Calculated properties

crystal; space group; theory; remark; formation energy [eV/atom]
Hg₄S₂SeTe; P3m1; DFT (LDA); doubtful: it includes the strain energy of another functional's geometry; -0.2